Computed values

| Compound | Symmetry | Case | Method | Remark | Result |
|---|---|---|---|---|---|
| beta-TeO$_3$ | - | Ga$_\text{Te}$ center, 1 in 8 | vdW-DF2 | - | net spin magnetic moment per cell 3 μ_B; largest atomic spin magnetic moment 0.316 μ_B |
| CsHg | P-1 | Zn substituting for Hg (9-fold site), 1 in 16 | PBEsol | - | substitution energy 0.79 eV |
| Cd2Hg2ZnS5 | Cm | - | r2SCAN+SOC | doubtful: it includes the strain energy of another functional's geometry | formation energy from the elements -0.62 eV atom⁻¹ |
| monoclinic Cu$_5$Pt | Cm, monoclinic | Cu$_\text{Pt}^{0}$ center, 36-atom cell | r2SCAN | - | electronic density of states near the Fermi level (within about 0.4 eV) 0.344 states/eV per atom |